When Mo(CO)6 adsorbed on a full inhibitor layer of 2,2,6,6-tetramethyl-3,5-heptanedione (enol) (bound by Hthd + NH2* → C11H19O2* + NH3; 1.7 per nm²), less one molecule per cell, on NH₂/NH-terminated amorphous Si₃N₄ (4.3 NH₂/nm², 4.3 NH/nm²) (1.16 nm² supercell, gas pressure 10 Pa) is calculated with transition-state theory on r2SCAN+rVV10 (remark: not checked against measurements; one patch of a glass that a learned potential made; the reference layer relaxed to a lower form; the slab has a lower form; with estimated vibrations), the log10 of the equilibrium fractional coverage by the intact molecule, ignoring reactions (250 °C) is -7.0. We ran ωB97M-V//ωB97X-D3(BJ) on formation of a rearranged CH₃CHFCH₂⁺ ion via e⁻ + CH₃CHFCH₃ → CH₃CHFCH₂⁺ + H + 2e⁻ in the gas phase (parent molecule: 2-fluoropropane) and found that its thermochemical threshold energy at 0 K is 11.09 eV. When a C atom (bonded to 2 H and 2 C; one of 2 alike) of gaseous butane (single molecule in vacuum) is calculated with RPBE ΔSCF on r2SCAN+rVV10 geometries, the core-level C 1s binding energy (from the vacuum level, calibrated to one measured line) is 290.45 eV and the core-level C 1s binding-energy shift (relative to C bonded to 4 H in gaseous CH4) is -0.39 eV. We ran ωB97M-V//ωB97X-D3(BJ) on gaseous MoH2F2⁺ (rearranged, cation of: difluorodihydridomolybdenum) and found that its ground-state spin multiplicity is 2. When the reaction SiH4(g) → SiH3* + H* (dissociative adsorption) at the two atoms of one dimer (bare Ge and bare Ge) on H/Si(001)-(2×1), H-covered everywhere but the reaction site (in-plane supercell area 2.36 nm²) is calculated with r2SCAN+rVV10 (remark: this method missed its lab check on barriers), the activation barrier (from the adsorbed state) is 0.48 eV, the transition-state energy (relative to the separated reactants) is 0.18 eV, the reverse barrier is 2.00 eV and the overall barrier (largest rise from any state to a later one) is 0.48 eV. We ran HSE06+rVV10 on r2SCAN+rVV10 geometries on Nb (single atom) / free-standing pristine 1L GaS (remark: the same calculation in r2SCAN+rVV10 missed its lab check; a lower state that displaces an atom of the sheet isn't counted) and found that its binding energy (at its deepest site, against the free atom, positive if bound) is 3.28 eV. When gaseous Si(CH3)3(OC(CH3)(CHC(CH3)(O))) is calculated with PBE0-D3(BJ), the dipole moment is 4.29 D, the HOMO energy is -6.84 eV, the calculated HOMO-LUMO gap is 5.85 eV, the zero-point energy is 587.0 kJ/mol and the standard entropy at 298 K is 519 J/(mol K). We ran vdW-DF2 on adsorbed NO₂ on bare Cu(111) (non-dissociative adsorption, θ = 1.14 nm⁻²) (remark: the same calculation in r2SCAN+rVV10 missed its lab check) and found that its adsorption energy (negative if bound) is -1.51 eV. When gaseous Ge(SH)2 (name: bis(sulfanyl)germanium) is calculated with ωB97X-D3(BJ), the Hirshfeld charge on the Ge atom is 0.21 e and the Hirshfeld charge on each sulfanyl ligand is -0.10 e. We ran harmonic transition-state theory on rev-vdW-DF2 on the elementary step AlH(CH₃)I* → Al(CH₃)I* + H* at the Al/Sc-terminated (111) surface of Al₃Sc (remark: this method missed its lab check on barriers) and found that its log10 of the forward rate constant in s⁻¹ (200 °C) is 13.0, its log10 of the forward rate constant in s⁻¹ (300 °C) is 13.0, its log10 of the forward rate constant in s⁻¹ (400 °C) is 13.1, its log10 of the backward rate constant in s⁻¹ (300 °C, per site at unit coverages) is 10.1 and its log10 of the reaction probability per collision from the gas (300 °C) is 0.0. We ran PBE0-D3(BJ) on the gas-phase reaction V(OMe)4 + H2O → V(OH)(OMe)3 + MeOH (remark: not checked against measurements; the barrier from the reactants' complex may be much higher) and found that its activation enthalpy at 298 K (one step, from separated reactants) is 16.2 kJ/mol and its activation entropy at 298 K and 1 bar (one step, from separated reactants) is -165 J/(mol K). We ran transition-state theory on ωB97M-V//r2SCAN+rVV10 on the reaction O-H* + BuCN → O-(BuCN·H)* (BuCN = pentanenitrile) on methyl-terminated amorphous SiO₂ with residual OH (2.8 Si-CH₃ and 1.4 OH per nm²), a model of SiOCH (1.45 nm² supercell, gas pressure 10 Pa) (remark: r2SCAN+rVV10 missed its lab check on sticking probabilities; one patch of a glass that a learned potential made; the slab may have a lower form) and found that its Arrhenius activation energy of the reaction from the adsorbed state (250 °C) is 2.28 eV, its log10 of the rate constant of the reaction from the adsorbed state in s⁻¹ (250 °C) is -9.5, its log10 of the reverse rate constant in s⁻¹ (250 °C) is -4.8 and its log10 of the forward rate per site in s⁻¹, ignoring the reverse reaction (250 °C) is -14.6. We ran r2SCAN ΔSCF on r2SCAN+rVV10 geometries on a surface Mg atom (bonded to 5 O, and to Cl of the adsorbate; 0.2 Å above the adsorbate-free surface's top heavy atom) beside reacted HCl (split into Cl (on Mg) and H (on O)) on clean MgO(100) (surface concentration Γ = 0.71 nm⁻²) (remark: its lab check passed, but had no case like this; its calibration, in a metal, may not carry over; other products may be lower) and found that its core-level Mg 2p3/2 binding energy (from the vacuum level of the adsorbate-free surface, calibrated to one measured line) is 53.85 eV. We ran PBEsol on O interstitial at the asymmetric Σ27 (1 -4 1)/(-11 -4 5) grain boundary in bcc Mo (θ = 35.4°) (MLIP stability rank 1/87 (rank 1 most stable), solute coverage 0.79 atoms/nm²) (remark: not checked against measurements; the solute changed the boundary's structure) and found that its segregation energy from its most stable site in bulk Mo (negative if bound) is -2.74 eV. We ran r2SCAN on the nitrogen-on-oxygen substitutional defect in amorphous indium-gallium-zinc oxide (In:Ga:Zn molar ratio of 3:2:1) (charge -1, as a nitride ion, with N bonded to Ga at 1.89 Å, Zn at 1.91 Å, In at 2.14 Å, In at 2.24 Å) (remark: a learned potential made the glass) and found that its highest harmonic wavenumber of the defect's atoms, with the host held is 716 cm-1 and its Bader charge of that N is -1.56 e. We ran LAK on r2SCAN geometries on an O atom (bonded to 1 In, 1 Ga and 1 Zn; 2.61 Å from the defect) at an O vacancy holding one H (charge +1; as H on metal; the missing O was bonded to 1 In, 1 Ga and 1 Zn; nearest metals Ga at 1.8 Å, Zn at 1.9 Å, In at 2.2 Å, Zn at 3.2 Å and Ga at 3.2 Å) in amorphous InGaZnO4 (cooled at 270 K/ps) (remark: such values missed their lab check; a learned potential made the glass) and found that its quadrupole coupling C_Q of ¹⁷O is 5.11 MHz. We ran ωB97M(2)//PBE0-D3(BJ) on the gas-phase reaction Pt(Me-amd)2 → Pt(Me-amd) + Me-amd (Me-amd: N,N'-dimethylacetamidinato) (remark: not checked against measurements) and found that its bond dissociation enthalpy at 298 K is 480.0 kJ/mol. When the etch step (*Si)2(*SiF)Si• + SF6(g) → (*Si)2(*SiF)SiF + SF5(g) (the dangling bond taking F from SF6) on dimer-reconstructed Si(100)-(2×1) surface with each dimer atom capped by one F (1.18 nm² slab cell) is calculated with transition-state theory on HSE06-D3(BJ)//r2SCAN+rVV10 with a CCSD(T) cluster correction (remark: this method missed its lab check on barriers; semilocal DFT tends to lower or remove radicals' barriers), the log10 of the rate of crossing the barrier in s⁻¹ (from the gas at 1 Torr, per free site, 25 °C) is -10.3, the log10 of the rate of crossing the barrier in s⁻¹ (from the gas at 1 Torr, per free site, 250 °C) is -4.3, the log10 of the rate of crossing the barrier in s⁻¹ (from the gas at 1 Torr, per free site, 600 °C) is -0.9, the log10 of the rate constant of crossing the barrier in s⁻¹ (from the adsorbed state, 25 °C) is -2.9 and the log10 of the rate constant of crossing the barrier in s⁻¹ (from the adsorbed state, 250 °C) is 4.2. When phosphorus substituting for aluminum (P_{Al}) in aluminum nitride (charge -1, spin 1/2, about Cs symmetry, nucleus: Al with 4 N at 1.87 to 1.94 Å, 3.09 Å from the atom with the most spin, mean of 2 alike) is calculated with r2SCAN on HSE06 geometries (remark: this charge is never the stable one; the isotropic part lacks core polarization), the isotropic ²⁷Al hyperfine coupling a is 7.29 MHz and the axial ²⁷Al hyperfine coupling b (A∥ = a + 2b) is 0.73 MHz. When a bilayer van der Waals heterostructure of PtS₂ on GaS in the antiparallel AbbA AcB configuration (sites labeled bottom to top, uppercase for anions and lowercase for cations, strained to the same lattice parameter) is calculated with rev-vdW-DF2 (remark: not checked against measurements; sensitive to the choice of valence shells), the energy relative to AbbA BaC stacking is 69.50 meV per unit cell and the interlayer spacing between the facing atomic planes is 3.675 Å. When interstitial fluorine just below the Al/Ir-terminated (110) surface of IrAl (2.0 fluorine atoms per nm², in the most stable of the sites lying up to 2.15 Å under the surface) is calculated with rev-vdW-DF2 (remark: a whole plane shifted sideways, so it may depend on the slab's size), the largest displacement of a host atom is 0.61 Å and the strain energy of the host lattice is 2.07 eV. We ran transition-state theory on rev-vdW-DF2//r2SCAN+rVV10 on the reaction BuSH → SBu* + H* (by S-H scission; BuSH = butanethiol) on amorphous TiO2 with 4.1 OH per nm² (1.46 nm² cell, gas at 10 Pa) (remark: this method missed its lab check on sticking probabilities; one patch of a glass that a learned potential made; the product can fall back, so it assumes a further step that takes 1 s; the product is barely a minimum; with estimated vibrations) and found that its log10 of the net rate per site in s⁻¹, ignoring competing reactions (150 °C) is -7.7, its log10 of the net rate per site in s⁻¹, ignoring competing reactions (250 °C) is -9.0, its log10 of the net rate per site in s⁻¹, ignoring competing reactions (350 °C) is -9.9 and its log10 of the net rate per site in s⁻¹, ignoring competing reactions (450 °C) is -10.6. We ran binary-encounter-Bethe (BEB) theory on Hartree-Fock orbitals with an ωB97M-V threshold on gaseous SiCl(OMe)2 (name: chlorodimethoxosilicon) (remark: not checked against measurements) and found that its total electron-impact ionization cross section at 10 eV is 0.237 Å², its total electron-impact ionization cross section at 12 eV is 0.465 Å², its total electron-impact ionization cross section at 15 eV is 1.48 Å², its total electron-impact ionization cross section at 20 eV is 4.17 Å², its total electron-impact ionization cross section at 30 eV is 8.66 Å² and its total electron-impact ionization cross section at 50 eV is 12.7 Å². When a surface O atom (bonded to H and Hf, and to Ru of the adsorbate; accepting an H bond from O; 0.1 Å above the adsorbate-free surface's top heavy atom) beside intact adsorbed RuO4 on hydroxylated m-HfO₂(-111) with terminal and bridging OH coverages of 2.3 and 2.3 nm⁻² (surface concentration Γ = 0.76 nm⁻²) is calculated with r2SCAN on r2SCAN+rVV10 geometries, the Bader charge of O (ground state) is -1.26 e and the Bader charge of O (with the core hole, counting its charge) is -0.84 e. We ran r2SCAN-D4/SMD//B3LYP-D4 on the aqueous cleavage of the Ge-O bond of GeH(GeH3)2-OH (a cluster model of germanium) by HF with H3O⁺ (associative route in 1 M pre-associated etchant with 3 extra explicit solvent waters) (remark: this method missed its lab check; rough, as its top isn't a saddle) and found that its Gibbs energy barrier at 25 °C (largest rise from the reactants or any minimum reached first) is 18.6 kJ/mol and its log10 of the Eyring rate per bond in s⁻¹ (25 °C, 1 mol/L of preassociated etchant) is 9.5. When PhSH adsorbed on 4H-SiC(0001), with one OH on each top Si atom (non-dissociative adsorption, θ = 1.02 nm⁻²) is calculated with r2SCAN+rVV10 (remark: an idealized termination), the shortest hydrogen bond (O-H···S, from the surface's H to the acceptor) is 2.50 Å. We ran HSE06+D3(BJ)//r2SCAN+rVV10 on the clean GaN(10-10) surface with an adsorbed W_2 cluster (no chemical reaction with the support) (remark: the same calculation in r2SCAN+rVV10 missed its lab check; rests on an intact structure that is metastable against reacting with the surface) and found that its energy of the heaped or upright form less the flat-lying form is 2.44 eV. We ran optB88-vdW//r2SCAN+rVV10 on the reaction Mo(NtBu)2(NMe2)2 → Mo(NtBu)2(NMe2)* + NMe2* (Mo(NtBu)2(NMe2)2 = bis(tert-butylimido)bis(dimethylamido)molybdenum) at a full inhibitor layer of (dimethylamino)trimethylsilane (bound by SiMe3(NMe2) → SiC5H14N* + ½ H2; 2.0 per nm²), less one molecule per cell, on W (110), bare (in-plane cell area 1.48 nm²) (remark: not checked against measurements; an unconfirmed saddle; the inhibitors move aside, over an unknown barrier) and found that its transition-state energy (relative to the separated reactants) is -2.72 eV, its activation barrier (from the adsorbed state) is 0.33 eV and its shift of the transition-state energy by the inhibitor (inhibited less uninhibited surface, each at its best site) is 2.07 eV. We ran rev-vdW-DF2//r2SCAN+rVV10 on an atomic H adsorbate on a free-standing single layer of WS₂ (at an adsorbate coverage of 0.72 per square nanometre) (remark: not checked against measurements) and found that its adsorption energy (negative if bound) is -0.54 eV and its adsorption energy (against half a free H2 molecule) is 1.89 eV. When the complex formed by nitrogen substituting for oxygen and aluminum substituting for zinc (N_{O}–Al_{Zn}) in zinc oxide (charge 0, Cs symmetry, local vibrational mode: the 8th highest of 9, in a phonon gap) is calculated with r2SCAN, the share of the mode's kinetic energy (on the defect's Al) is 0.33, the share of the mode's kinetic energy (on an O 1.81 Å from the defect's Al, the highest in share of 3 such) is 0.15, the share of the mode's kinetic energy (on an O 1.81 Å from the defect's Al, the 2nd highest in share of 3 such) is 0.15, the share of the mode's kinetic energy (on a nearby Zn, the higher in share of 2 such) is 0.07, the share of the mode's kinetic energy (on a nearby Zn, the lower in share of 2 such) is 0.07 and the share of the mode's kinetic energy (on an O 1.81 Å from the defect's Al, the 3rd highest in share of 3 such) is 0.05. When the dissociation of adsorbed SiH₃Cl into adsorbed SiH₃ and adsorbed Cl on the Ru/Si-terminated (110) surface of CsCl-type RuSi is calculated with harmonic transition-state theory on RPBE//rev-vdW-DF2 (remark: the saddle has no imaginary mode on a rigid slab; it probably has a faster way to split), the log10 of the forward rate constant in s⁻¹ (200 °C) is 2.4, the log10 of the forward rate constant in s⁻¹ (300 °C) is 4.2, the log10 of the forward rate constant in s⁻¹ (400 °C) is 5.5, the log10 of the backward rate constant in s⁻¹ (300 °C, per site at unit coverages) is 8.1 and the log10 of the reaction probability per collision from the gas (300 °C) is -4.3. When polar orthorhombic (Pca21) Hf0.5Zr0.5O2 with Ca on 3.12% of the cation sites and compensating vacancies on 1.56% of the O sites ((111) film at 0% biaxial strain, one quasi-random Zr16Hf15CaO63 cell, uniform polarization reversal with oxygen crossing the cation planes, through Pbcm) is calculated with r2SCAN+rVV10, the volume per cation site (at the transition state) is 33.09 Å³ and the calculated band gap (at the transition state) is 3.84 eV.